First-principles data

| Crystal | Symmetry | System | Theory | Remark | Result |
|---|---|---|---|---|---|
| ZnO | P6$_{3}$mc | oxygen vacancy at the (11$\bar{2}$0) prismatic stacking fault, displacement vector 1/2[1$\bar{1}$01], charge state 0 | PBEsol on r²SCAN geometries | not checked against measurements | segregation energy (on the site nearest the fault plane, negative if bound) -0.034 eV; segregation energy (on the lowest site near the fault, negative if bound) -0.100 eV |
| Nb | Im$\bar{3}$m | Ge substituting for Nb at the unstable stacking fault for 1/2[1$\bar{1}$1] slip on (110) | r2SCAN meta-GGA | not checked against measurements | segregation energy (on the site nearest the fault plane, negative if bound) -0.145 eV; change in the fault energy per 1% of sites (estimated for a dilute random solution) 1.1 mJ/m² |
| Ru | P6$_{3}$/mmc | substitutional Ag solute on the Ru site at the (0001) growth fault (I1) | PBEsol on r²SCAN geometries | not checked against measurements; the reference site may not be converged | segregation energy (on the site nearest the fault plane, negative if bound) -0.430 eV |
| InAs | F$\bar{4}$3m | He interstitial at the (111) intrinsic stacking fault, defect charge of 0 | HSE06 on r²SCAN geometries (VASP) | not checked against measurements | segregation energy (on the lowest site in the fault, negative if bound) -0.164 eV |
| GaN | P63mc | Te on N's site at the I2 stacking fault on (0001), charge +1 | r2SCAN meta-GGA | not checked against measurements | segregation energy (on the site nearest the fault plane, negative if bound, from the side of the polar fault on which the guest's energy is lower) -0.034 eV; segregation energy (on the lowest site near the fault, negative if bound, from the side of the polar fault on which the guest's energy is lower) -0.048 eV |
| SiC | P6$_{3}$mc | substitutional S on the Si site at the (4,4) quadruple Shockley stacking fault on the (0001) plane, 4H polytype, Zhdanov notation read towards the Si face, charge state 0 | HSE06 on r²SCAN geometries (VASP) | not checked against measurements; a lower structure may be missing | segregation energy (on the site nearest the fault plane, negative if bound, from the bulk's cubic site) 0.017 eV; segregation energy (on the lowest site near the fault, negative if bound, from the bulk's cubic site) -0.085 eV |
| GaP | F$\bar{4}$3m | sulfur on a phosphorus site at a coherent twin boundary (CTB) on (111), rotational twin, defect charge q = +1 | HSE06 on r²SCAN geometries (VASP) | not checked against measurements; uncertain by about 0.005 eV from the potential step across the fault | segregation energy (on the site nearest the fault plane, negative if bound, from the side of the polar fault on which the guest's energy is lower) -0.017 eV |
| As substituting for one Ir atom at a depth of 0.8 Å in Si-terminated IrSi(011) | - | lattice parameters b < a < c, As moves off the lattice site on relaxation | rev-vdW-DF2 | this method missed its lab check on pure metals; metastable, as the impurity lies lower away from the site; reference state: a whole plane shifted sideways, so it may depend on the slab's size | segregation energy (from the like site 3.5 Å deep, negative if this site is favored) -1.30 eV |
| Rh | Fm$\bar{3}$m | phosphorus on a rhodium site at a coherent twin boundary (CTB) on (111) | PBEsol on r²SCAN geometries | not checked against measurements; a lower structure may be missing | segregation energy (on the site nearest the fault plane, negative if bound) -0.078 eV; segregation energy (on the lowest site near the fault, negative if bound) -0.049 eV |
| Ge | Fd$\bar{3}$m | In substituting for Ge at an intrinsic stacking fault (ISF) on (111), defect charge of -1 | r²SCAN (VASP) | not checked against measurements | segregation energy (on the site nearest the fault plane, negative if bound) -0.035 eV |
| MoSi$_{2}$ | I4/mmm | As substituting for Si at the (110) stacking fault, rigid-body shift (1/4)[1$\bar{1}$1] | PBEsol on r²SCAN geometries | not checked against measurements | segregation energy (on the site nearest the fault plane, negative if bound) 0.239 eV; segregation energy (on the lowest site near the fault, negative if bound) 0.041 eV |
| I in place of one Ti atom in the top plane of the Si/Ti-terminated C54-TiSi2(131) surface | - | lattice parameters a < b < c, I moves off the lattice site on relaxation | r²SCAN+rVV10 on rescaled rev-vdW-DF2 geometries | the same calculation in rev-vdW-DF2 missed its lab check on pure metals; metastable, as the impurity lies lower away from the site; reference state: metastable, as a structure with a displaced host atom lies lower | segregation energy (from the like site 4.6 Å deep, negative if this site is favored) -6.52 eV |
| InP | F$\bar{4}$3m | beryllium on an indium site at a coherent twin boundary (CTB) on (111), rotational twin, defect charge q = -1 | PBEsol on rescaled r²SCAN geometries (VASP) | not checked against measurements; uncertain by about 0.005 eV from the potential step across the fault | segregation energy (on the site nearest the fault plane, negative if bound, from the side of the polar fault on which the guest's energy is lower) 0.038 eV; segregation energy (on the lowest site near the fault, negative if bound, from the side of the polar fault on which the guest's energy is lower) 0.002 eV |
| AlN | P63mc | interstitial Li at the inversion domain boundary of the type IDB* on (10-10), charge +1 | HSE06 on r²SCAN geometries | not checked against measurements | segregation energy (on the lowest site in the fault, negative if bound) -0.455 eV |
| Ir | Fm$\bar{3}$m | Be substituting for Ir at the unstable stacking fault for 1/6[11$\bar{2}$] slip on (111) | r2SCAN meta-GGA | not checked against measurements | segregation energy (on the site nearest the fault plane, negative if bound) -0.087 eV; segregation energy (on the lowest site near the fault, negative if bound) -0.092 eV; change in the fault energy per 1% of sites (estimated for a dilute random solution) -6.6 mJ/m² |
| single Mn_Mo defect on a site 0.7 Å under the stepped (321) surface of Mo | - | - | BEEF-vdW on rescaled rev-vdW-DF2 geometries | the same calculation in rev-vdW-DF2 missed its lab check on pure metals; reference state: its moment differs between functionals, so its structure may too | segregation energy (from the like site 4.0 Å deep, negative if this site is favored) -0.46 eV |
| In_Si in CoSi(100) (Co/Si-terminated, site depth 3.0 Å) | - | - | BEEF-vdW on rescaled rev-vdW-DF2 geometries | the same calculation in rev-vdW-DF2 missed its lab check on pure metals | segregation energy (from the like site 4.4 Å deep, negative if this site is favored) -0.07 eV |
| Cl in place of one Ti atom 2.2 Å below the TiN(100) surface | - | Cl shifts off the site during geometry optimization | rev-vdW-DF2 | this method missed its lab check on pure metals; metastable, as the impurity lies over 1 eV lower away from the site; reference state: run without spin, though it may be magnetic | segregation energy (from the like site 4.2 Å deep, negative if this site is favored) 0.75 eV |
| GaAs | F$\bar{4}$3m | substitutional As on the Ga sublattice at an anti-phase boundary on (110), after a lateral shift from the ideal structure, charge state 0 | HSE06 on r²SCAN geometries (VASP) | not checked against measurements; the reference site may not be converged | segregation energy (on the site nearest the fault plane, negative if bound) -0.415 eV |
| CdSe | P6$_{3}$mc | H interstitial at the (0001) I2 stacking fault, defect charge of +1 | r2SCAN meta-GGA | not checked against measurements | segregation energy (on the lowest site in the fault, negative if bound, from the side of the polar fault on which the guest's energy is lower) 0.005 eV; segregation energy (on the lowest site near the fault, negative if bound, from the side of the polar fault on which the guest's energy is lower) -0.010 eV |
| Al | Fm-3m | Sn on Al's site at the top of the slip by 1/6[11-2] on (111) | RPBE on r²SCAN geometries | not checked against measurements | segregation energy (on the site nearest the fault plane, negative if bound) -0.144 eV |
| RuAl | Pm$\bar{3}$m | substitutional Hf on the Ru site at the [001](110) unstable stacking fault | r2SCAN meta-GGA | not checked against measurements; the reference site may not be converged; this method probably overstates the magnetism; the straight path's top, though a path that relaxes sideways is lower | segregation energy (on the site nearest the fault plane, negative if bound) -0.267 eV |
| BN | F$\bar{4}$3m | Bi substituting for N at an intrinsic stacking fault (ISF) on (111), defect charge of 0 | r2SCAN meta-GGA | not checked against measurements | segregation energy (on the site nearest the fault plane, negative if bound) -0.536 eV; change in the fault energy per 1% of sites (estimated for a dilute random solution) -9.1 mJ/m² |
| ZnSe | F$\bar{4}$3m | Co substituting for Zn at an intrinsic stacking fault (ISF) on (111), defect charge of 0 | PBEsol on r²SCAN geometries | not checked against measurements | segregation energy (on the site nearest the fault plane, negative if bound) 0.035 eV; segregation energy (on the lowest site near the fault, negative if bound) 0.010 eV |